DFT results

orthorhombic Fe2NiPd (Cmmm), on the lattice of Fe2PtPd by GGA-PBEsol -> net magnetic moment μ 1.69 Bohr magnetons per atom